We ran r²SCAN+rVV10 on the etch step (*Si)(*SiH)SiF2 + H2O(g) → (*SiH)SiF2(OH) + *SiH (H2O breaking the Si-Si back bond; once the site has reacted with 1 HF) on Si(110), with one H on each top Si atom (1.25 nm² cell) (remark: its k-points omit Γ, so the gap may be too wide) and found that its vacuum-aligned HOMO level of the starting slab is -5.50 eV and its slab conduction band minimum (CBM) including surface states, relative to vacuum, before reaction is -3.45 eV.